- Ag$_{2}$TiF$_{6}$ (space group P$\bar{3}$1m, #162): PBEsol m$_{e}$* 0.71 m_e
- MgCdSi$_{2}$P$_{4}$ (space group I$\bar{4}$, #82): PET-MAD-S 1.6 (machine-learned potential) (remark: without LO-TO splitting) highest Γ-point phonon frequency 469 cm-1
- CuAl2-type CuIn$_{2}$: r²SCAN formation energy per atom -0.02 eV/atom
- Ba2SiGe (space group Amm2): MACE-MPA-0 (machine-learned potential) G$_{H}$ 16.18 GPa, Hill-averaged Young's modulus 41.05 GPa, VRH Poisson's ratio 0.269, polycrystalline longitudinal elastic wave velocity v$_{l}$ 3.271 km s⁻¹, polycrystalline transverse sound velocity 1.840 km s⁻¹, θ$_{D}$^el 190.8 K
- CdHgSSe (space group P3m1): PBEsol bulk modulus K 55 GPa
- SrNi$_{2}$Al$_{9}$ (space group P6/mmm, #191): PBEsol calculated band-gap energy 0.00 eV
- W$_{3}$IrPt$_{2}$ (space group P4/mmm, #123): PBEsol (remark: doubtful: the average over energy may be far from the value at the Fermi level itself, and can even change the other way) mean density of states in a window of roughly ±0.2 eV centred on E$_{F}$ 0.689 states/eV per atom
- KTlInTaSe$_{4}$ (space group I222, #23): PET-OMAD-S (machine-learned potential) formation energy per atom -0.68 eV/atom
- CsGeP (space group P3m1): GW (G0W0@HSE06) calculated band-gap energy 0.85 eV
- brookite TiO2 (space group Pbca), +1.6% uniaxial strain along [001]: r2SCAN+D3(BJ)-ATM total (electronic + ionic) dielectric constant 60.5 [expt.: unstrained TiO2 (brookite, Pbca): static permittivity 80 (natural mineral sample)]
- VZr$_{3}$Ti$_{2}$N$_{6}$ (space group P$\bar{3}$m1, #164): HSE06 cell volume per atom 10.5 Å^3/atom
- Zr3GeO8 (space group Pmmm): PBEsol+U calculated band-gap energy 1.35 eV
- kesterite-type Cu$_{2}$ZnSnS$_{4}$, +3.6% biaxial strain in the (001) plane, other dimensions held: vdW-DF3-opt1 strain energy 23.82 meV per atom, mean in-plane normal stress in the tension-positive convention 5.069 GPa
- MnPbF$_{6}$ (space group P$\bar{1}$, #2), on the lattice of MnSnF6: GW (G0W0@r2SCAN) calculated band-gap energy 5.55 eV
- In6S2Se2Te5 (space group C2/m): LDA mean density of states in a window of roughly ±0.4 eV centred on E$_{F}$ 0.272 states/eV per atom
- CdPbAs$_{2}$ (space group P$\bar{4}$m2, #115): r²SCAN mean density of states in a window of roughly ±0.2 eV centred on E$_{F}$ 0.121 states/eV per atom, G$_{H}$ 19.32 GPa, Hill-averaged Young's modulus 51.25 GPa, elastic tensor component C$_{11}$ 77.12 GPa, elastic tensor component C$_{12}$ 29.96 GPa, elastic tensor component C$_{13}$ 40.94 GPa
- MgBe$_{2}$ZnS$_{4}$ (space group P$\bar{4}$2m, #111): HSE06 calculated minimum direct energy gap 4.234 eV
- Nb4B2SnS (space group P-6m2): PET-OMat-S (machine-learned potential) bulk modulus K 157 GPa
- In$_{2}$Al$_{3}$As$_{3}$Sb$_{2}$ (space group Imm2, #44): PBEsol calculated band-gap energy 0.33 eV
- SrCaAu$_{2}$Sn$_{2}$ (space group P$\bar{3}$m1, #164): LDA (remark: doubtful: it includes the strain energy of another functional's geometry) formation energy per atom -0.77 eV/atom
- SrPb$_{5}$Te$_{6}$ (space group C2/m, #12): rev-vdW-DF2 (remark: doubtful: it includes the strain energy of another functional's geometry) formation energy per atom -0.62 eV/atom
- In$_{2}$GaAlO$_{6}$ (space group P$\bar{6}$m2, #187): PBEsol (remark: without LO-TO splitting) highest Γ-point phonon frequency 717 cm-1
- Cr$_{2}$MoVN$_{4}$ (space group P3m1, #156), +2.4% biaxial strain in the (0001) plane, other dimensions held: PBEsol calculated band-gap energy 0.00 eV
- CdHgZn$_{2}$S$_{4}$ (space group R3m, #160), -4.5% uniaxial strain along [11-20], other dimensions held: HSE06 calculated band-gap energy 1.60 eV